First-principles data

- Pb2SeS, sheet: PBE (remark: doubtful: the cell and its end members may not have kept one structure) mixing energy relative to isostructural PbSe and PbS sheets 9.506 meV per atom